{"compound": "Si vacancy with 3 N in place of 3 C beside it near the interface of nitrided SiO2 on the polar faces of 4H-SiC", "system": "3.2 Å into the 4H-SiC from interface 1, the Si face, (0001), of 4H-SiC against nitrided SiO2", "method": "HISS", "remark": "one site in one model; shallow levels aren't counted", "trap charge state in equilibrium with E_F at E_v of 4H-SiC [e]": 1, "most stable charge state when E_F lies at the CBM of 4H-SiC [e]": -1}